{"compound": "single Bi atom adsorbed on monolayer WSe2", "system": "unreacted with the surface", "method": "HSE06+D3(BJ)//r2SCAN+rVV10", "remark": "the same calculation in r2SCAN+rVV10 missed its lab check", "E_bind vs. free atom (> 0 if bound) [eV]": 0.55}
{"compound": "single W adatom on uncoated TiN(100)", "system": "unreacted with the surface", "method": "DFT (PBEsol)", "remark": "the same calculation in r2SCAN+rVV10 missed its lab check", "E_bind vs. free atom (> 0 if bound) [eV]": 4.04}
{"compound": "single Ru adatom on Si0.5Ge0.5(100)-(2×1), with one H on each dimer atom", "system": "including any reaction with the surface", "method": "DFT (PBEsol)", "remark": "the same calculation in r2SCAN+rVV10 missed its lab check; an atom lies within the surface; it reacts with the surface, and a lower structure may well be missing", "E_bind vs. free atom (> 0 if bound) [eV]": 5.32}
{"compound": "a single Rh adatom on fluorinated α-Al2O3(0001), with 15.3 bridging F per nm²", "system": "unreacted with the surface", "method": "rev-vdW-DF2", "remark": "the same calculation in r2SCAN+rVV10 missed its lab check", "E_bind vs. free atom (> 0 if bound) [eV]": 0.13}
{"compound": "single Rh atom adsorbed on Cu(100)", "system": "unreacted with the surface", "method": "DFT (PBEsol)", "remark": "the same calculation in r2SCAN+rVV10 missed its lab check", "E_bind vs. free atom (> 0 if bound) [eV]": 4.86}
{"compound": "isolated Rh adatom on H-terminated Ge(100)-(2×1) (one H per dimer atom)", "system": "including any reaction with the surface", "method": "r2SCAN+rVV10", "remark": "this method missed its lab check; it reacts with the surface, and a lower structure may well be missing", "E_bind vs. free atom (> 0 if bound) [eV]": 3.91}
{"compound": "isolated Ni adatom on H-terminated Si(100)-(2×1) (one H per dimer atom)", "system": "including any reaction with the surface", "method": "HSE06+D3(BJ)//r2SCAN+rVV10", "remark": "the same calculation in r2SCAN+rVV10 missed its lab check; an atom lies within the surface; it reacts with the surface, and a lower structure may well be missing", "E_bind vs. free atom (> 0 if bound) [eV]": 3.35}
{"compound": "a single Ir adatom on monolayer 1T-SnS2", "system": "including any reaction with the surface", "method": "HSE06+D3(BJ)//r2SCAN+rVV10", "remark": "the same calculation in r2SCAN+rVV10 missed its lab check; it reacts with the surface, and a lower structure may well be missing", "E_bind vs. free atom (> 0 if bound) [eV]": 5.41}
{"compound": "single Bi atom adsorbed on Co(0001)", "system": "unreacted with the surface", "method": "r2SCAN+rVV10", "remark": "this method missed its lab check", "E_bind vs. free atom (> 0 if bound) [eV]": 3.57}
{"compound": "individual Ni adatom on a bare (100)-oriented cubic TaN substrate with structural distortion", "system": "unreacted with the surface", "method": "RPBE", "remark": "the same calculation in r2SCAN+rVV10 missed its lab check; a soft, vacancy-free slab, unlike the real crystal", "E_bind vs. free atom (> 0 if bound) [eV]": 2.73}
{"compound": "a single Rh adatom on bare rutile TiO2(110)", "system": "unreacted with the surface", "method": "rev-vdW-DF2", "remark": "the same calculation in r2SCAN+rVV10 missed its lab check; depends on the slab's thickness", "E_bind vs. free atom (> 0 if bound) [eV]": 2.84}
{"compound": "Bi/m-HfO2(-111) (single adatom, clean surface)", "system": "unreacted with the surface", "method": "DFT (PBEsol)", "remark": "the same calculation in r2SCAN+rVV10 missed its lab check", "E_bind vs. free atom (> 0 if bound) [eV]": 1.05}
{"compound": "palladium adatom on graphene", "system": "unreacted with the surface", "method": "DFT (PBEsol)", "remark": "the same calculation in r2SCAN+rVV10 missed its lab check", "E_bind vs. free atom (> 0 if bound) [eV]": 1.54}
{"compound": "a single Ni adatom on bare AlN(10-10)", "system": "unreacted with the surface", "method": "HSE06+D3(BJ)//r2SCAN+rVV10", "remark": "the same calculation in r2SCAN+rVV10 missed its lab check", "E_bind vs. free atom (> 0 if bound) [eV]": 2.48}
{"compound": "a single Ti adatom on monolayer MoS2", "system": "unreacted with the surface", "method": "HSE06+D3(BJ)//r2SCAN+rVV10", "remark": "the same calculation in r2SCAN+rVV10 missed its lab check", "E_bind vs. free atom (> 0 if bound) [eV]": 2.41}
{"compound": "single Ir adatom on bare wurtzite ZnO(10-10)", "system": "unreacted with the surface", "method": "HSE06+D3(BJ)//r2SCAN+rVV10", "remark": "the same calculation in r2SCAN+rVV10 missed its lab check; rests on an intact structure that is metastable against reacting with the surface", "E_bind vs. free atom (> 0 if bound) [eV]": 2.50}
{"compound": "single Cu adatom on α-cristobalite SiO2(101) with 2.4 OSiMe3 and 2.4 OH per nm²", "system": "unreacted with the surface", "method": "rev-vdW-DF2", "remark": "the same calculation in r2SCAN+rVV10 missed its lab check; an atom lies within the surface", "E_bind vs. free atom (> 0 if bound) [eV]": 0.46}
{"compound": "single Al atom adsorbed on Ru(0001) with a monolayer of H in the fcc hollow sites", "system": "unreacted with the surface", "method": "r2SCAN+rVV10", "remark": "this method missed its lab check", "E_bind vs. free atom (> 0 if bound) [eV]": 3.01}
{"compound": "a single Nb adatom on monolayer h-BN", "system": "unreacted with the surface", "method": "DFT (PBEsol)", "remark": "the same calculation in r2SCAN+rVV10 missed its lab check; the program warned about an electronic state", "E_bind vs. free atom (> 0 if bound) [eV]": 1.12}
{"compound": "a single Ir adatom on bare ZrN(100)", "system": "unreacted with the surface", "method": "r2SCAN+rVV10", "remark": "this method missed its lab check", "E_bind vs. free atom (> 0 if bound) [eV]": 5.75}
{"compound": "single Rh adatom on uncoated GaAs(110)", "system": "including any reaction with the surface", "method": "HSE06+D3(BJ)//r2SCAN+rVV10", "remark": "the same calculation in r2SCAN+rVV10 missed its lab check; it reacts with the surface, and a lower structure may well be missing", "E_bind vs. free atom (> 0 if bound) [eV]": 4.18}
{"compound": "single Au atom adsorbed on Ta(110)", "system": "unreacted with the surface", "method": "DFT (PBEsol)", "remark": "the same calculation in r2SCAN+rVV10 missed its lab check", "E_bind vs. free atom (> 0 if bound) [eV]": 4.58}
{"compound": "isolated Rh adatom on O-covered W(110) (0.5 ML O in threefold hollows, 2×1 structure)", "system": "including any reaction with the surface", "method": "DFT (PBEsol)", "remark": "the same calculation in r2SCAN+rVV10 missed its lab check; it reacts with the surface, and a lower structure may well be missing", "E_bind vs. free atom (> 0 if bound) [eV]": 5.92}
{"compound": "single Ti atom adsorbed on Ir(111)", "system": "unreacted with the surface", "method": "r2SCAN+rVV10", "remark": "this method missed its lab check", "E_bind vs. free atom (> 0 if bound) [eV]": 6.43}